ordered Hf0.5Zr0.5O2 (Pc), F at the O position neighboring C at the O position, polar orthorhombic phase, Hf and Zr in alternate (001) planes, charge 0, spin 1/2, on the O site with 1 Hf and 2 Zr at a mean 2.11 Å and the O site with 2 Hf and 2 Zr at a mean 2.19 Å, about C1 symmetry, nucleus: Hf with 6 O at 2.07 to 2.31 Å and 1 C at 2.26 Å, 2.26 Å from the atom with the most spin by DD-PBE0 on HSE06 geometries (remark: this charge is never the stable one; the isotropic part lacks core polarization) => isotropic hyperfine coupling constant of ¹⁷⁷Hf 79.6 MHz, dipolar ¹⁷⁷Hf hyperfine coupling constant T (A∥ = a_iso + 2T) 12.8 MHz
pristine m-HfO2(-111) surface, band of the antisymmetric Si-C stretch of CH3 bonded to Si (mixed with the rock of CH3 bonded to Si; 2 modes per cell) at the reacting site after the step SiMe3(NMe2) → SiMe3* + NMe2*, computational cell 1.3 nm² in area by rev-vdW-DF2 (remark: the product may have lower forms) => bond length averaged over the stretching bonds 1.877 Å
non-crystalline In-Zn oxide of metal composition In:Zn = 5:1, O atom (bonded to 3 In; 3.70 Å from the defect) at an O vacancy (charge +2; the missing O was bonded to 3 In; nearest metals In at 2.1 Å, In at 2.1 Å, In at 2.7 Å, Zn at 3.0 Å and In at 3.8 Å) by HSE06 on r²SCAN geometries (remark: such values missed their lab check; a learned potential made the glass) => ¹⁷O quadrupole coupling C_Q (eQV_zz/h) 4.64 MHz
reaction Al(CH3CH(CH2)CH3)3* → Al(CH3CH(CH2)CH3)2* + CH3CH(CH2)CH3* on Al/Ni-terminated NiAl(110) precovered with 3.0 (EtCp) per nm², slab area 1.64 × 10⁻¹⁴ cm² per cell by RPBE//rev-vdW-DF2 (remark: only an estimate, as no saddle converged; the reactant is unbound in this method, so this means little) => E_TS − E_IS, with the adsorbed reactant as initial state 3.61 eV